Simulation summary

BaAu2Zn2In (P-3m1) by DFT (r2SCAN) → main component Vzz of the EFG tensor at Au 14.3 ×10²¹ V/m², quadrupole asymmetry parameter for gold 0.00
IrCu5Ga2 (Pbam) by DFT (r2SCAN) → main component Vzz of the EFG tensor at Ir -13.0 ×10²¹ V/m², quadrupole asymmetry parameter for iridium 0.97, size of the Ir NMR quadrupolar coupling CQ 256 MHz, highest Ir NQR frequency 147 MHz
AgAuIn4 (P4/mmm) by DFT (r2SCAN) → main component Vzz of the EFG tensor at Au 1.82 ×10²¹ V/m², quadrupole asymmetry parameter for gold 0.00, size of the Au NMR quadrupolar coupling CQ 24.0 MHz, highest Au NQR frequency 12.0 MHz
BaAuPuS3 (Cmcm) by DFT (r2SCAN) → main component Vzz of the EFG tensor at Au -15.6 ×10²¹ V/m², quadrupole asymmetry parameter for gold 0.68
PuPt (Cmcm) by DFT (r2SCAN) → main component Vzz of the EFG tensor at Pt 13.5 ×10²¹ V/m², quadrupole asymmetry parameter for platinum 0.46
Mg2HgZnS4 (I-42m) by DFT (r2SCAN) → main component Vzz of the EFG tensor at Hg 4.59 ×10²¹ V/m², quadrupole asymmetry parameter for mercury 0.00, size of the Hg NMR quadrupolar coupling CQ 43.0 MHz, highest Hg NQR frequency 21.5 MHz
Co5Ni4Ir (P1) by DFT (r2SCAN) → main component Vzz of the EFG tensor at Ir -4.84 ×10²¹ V/m², quadrupole asymmetry parameter for iridium 0.48, size of the Ir NMR quadrupolar coupling CQ 95.6 MHz, highest Ir NQR frequency 49.6 MHz
La3IrSb (Pnma) by r2SCAN+rVV10 → main component Vzz of the EFG tensor at Ir -22.6 ×10²¹ V/m², quadrupole asymmetry parameter for iridium 0.61, size of the Ir NMR quadrupolar coupling CQ 445 MHz, highest Ir NQR frequency 236 MHz
Mg4Ag5Au (C2/m) by DFT (r2SCAN) → main component Vzz of the EFG tensor at Au -9.48 ×10²¹ V/m², quadrupole asymmetry parameter for gold 0.19, size of the Au NMR quadrupolar coupling CQ 125 MHz, highest Au NQR frequency 63.1 MHz
LaAu2Zn6 (P4/mmm) by DFT (r2SCAN) → main component Vzz of the EFG tensor at Au -11.2 ×10²¹ V/m², quadrupole asymmetry parameter for gold 0.00
SrPt2ZnGa2 (P-3m1) by DFT (r2SCAN) → main component Vzz of the EFG tensor at Pt 10.8 ×10²¹ V/m², quadrupole asymmetry parameter for platinum 0.00
Pt4AuIn (P2_1/m) by DFT (r2SCAN) → main component Vzz of the EFG tensor at Au -9.53 ×10²¹ V/m², quadrupole asymmetry parameter for gold 0.97, size of the Au NMR quadrupolar coupling CQ 126 MHz, highest Au NQR frequency 72.3 MHz
Ni7Au2 (P-31m) by DFT (r2SCAN) → main component Vzz of the EFG tensor at Au 8.12 ×10²¹ V/m², quadrupole asymmetry parameter for gold 0.00, size of the Au NMR quadrupolar coupling CQ 107 MHz, highest Au NQR frequency 53.7 MHz
TiFe2Ir (P4/mmm) by DFT (r2SCAN) → main component Vzz of the EFG tensor at Ir -17.8 ×10²¹ V/m², quadrupole asymmetry parameter for iridium 0.00, size of the Ir NMR quadrupolar coupling CQ 351 MHz, highest Ir NQR frequency 176 MHz
PdPtSb (P4/nmm) by DFT (r2SCAN) → main component Vzz of the EFG tensor at Pt 5.04 ×10²¹ V/m², quadrupole asymmetry parameter for platinum 0.00
Ba6IrGa (Pm) by DFT (r2SCAN) → main component Vzz of the EFG tensor at Ir 31.7 ×10²¹ V/m², quadrupole asymmetry parameter for iridium 0.34, size of the Ir NMR quadrupolar coupling CQ 625 MHz, highest Ir NQR frequency 318 MHz
Ba8MgAg2 (Cm) by DFT (r2SCAN) → main component Vzz of the EFG tensor at Mg -0.75 ×10²¹ V/m², quadrupole asymmetry parameter for magnesium 0.13, size of the Mg NMR quadrupolar coupling CQ 3.61 MHz, highest Mg NQR frequency 1.08 MHz, main component Vzz of the EFG tensor at Ag -4.71 ×10²¹ V/m², quadrupole asymmetry parameter for silver 0.11
Co4Pt (Imma) by DFT (r2SCAN) → main component Vzz of the EFG tensor at Pt 4.65 ×10²¹ V/m², quadrupole asymmetry parameter for platinum 0.50
KAuI6 (P-1) by r2SCAN+rVV10 → main component Vzz of the EFG tensor at Au 13.4 ×10²¹ V/m², quadrupole asymmetry parameter for gold 0.49
MgPd6Pt2 (P4_2/mnm) by DFT (r2SCAN) → main component Vzz of the EFG tensor at Pt -3.41 ×10²¹ V/m², quadrupole asymmetry parameter for platinum 0.52
ZrAuZn (P-6m2) by DFT (r2SCAN) → main component Vzz of the EFG tensor at Au 26.3 ×10²¹ V/m², quadrupole asymmetry parameter for gold 0.00
AuBrF6 (P2_1) by r2SCAN+rVV10 → main component Vzz of the EFG tensor at Au -27.3 ×10²¹ V/m², quadrupole asymmetry parameter for gold 0.06, size of the Au NMR quadrupolar coupling CQ 361 MHz, highest Au NQR frequency 181 MHz
La2AuIn2 (C2/m) by DFT (r2SCAN) → main component Vzz of the EFG tensor at Au 17.2 ×10²¹ V/m², quadrupole asymmetry parameter for gold 0.23, size of the Au NMR quadrupolar coupling CQ 227 MHz, highest Au NQR frequency 115 MHz
HfZrAu (I4mm) by DFT (r2SCAN) → main component Vzz of the EFG tensor at Hf 2.83 ×10²¹ V/m², size of the Hf NMR quadrupolar coupling CQ 230 MHz, highest Hf NQR frequency 49.4 MHz
UPtGa5 (P4/mmm) by DFT (r2SCAN) → main component Vzz of the EFG tensor at Pt -7.28 ×10²¹ V/m², quadrupole asymmetry parameter for platinum 0.00
Mg6IrAg5 (Immm) by DFT (r2SCAN) → main component Vzz of the EFG tensor at Ir 2.66 ×10²¹ V/m², quadrupole asymmetry parameter for iridium 0.30, size of the Ir NMR quadrupolar coupling CQ 52.5 MHz, highest Ir NQR frequency 26.7 MHz
La2Co3IrAs4 (P-4m2) by DFT (r2SCAN) → main component Vzz of the EFG tensor at Ir -4.10 ×10²¹ V/m², quadrupole asymmetry parameter for iridium 0.00
YIrH6 (R-3m) by DFT (r2SCAN) → main component Vzz of the EFG tensor at Ir 0.60 ×10²¹ V/m², quadrupole asymmetry parameter for iridium 0.00, size of the Ir NMR quadrupolar coupling CQ 11.9 MHz, highest Ir NQR frequency 5.93 MHz
YAuZnGa2 (I-4m2) by DFT (r2SCAN) → main component Vzz of the EFG tensor at Au -8.44 ×10²¹ V/m², quadrupole asymmetry parameter for gold 0.00, size of the Au NMR quadrupolar coupling CQ 112 MHz, highest Au NQR frequency 55.8 MHz
V5Cr4Ir (P4/mmm) by DFT (r2SCAN) → main component Vzz of the EFG tensor at Ir -11.1 ×10²¹ V/m², quadrupole asymmetry parameter for iridium 0.00, size of the Ir NMR quadrupolar coupling CQ 219 MHz, highest Ir NQR frequency 109 MHz
Ba5Ga2 (Ibam) by DFT (r2SCAN) → main component Vzz of the EFG tensor at Ga 1.13 ×10²¹ V/m², quadrupole asymmetry parameter for gallium 0.37, size of the Ga NMR quadrupolar coupling CQ 4.69 MHz, highest Ga NQR frequency 2.40 MHz
ScIr2Al (P4/mmm) by DFT (r2SCAN) → main component Vzz of the EFG tensor at Ir -5.84 ×10²¹ V/m², quadrupole asymmetry parameter for iridium 0.00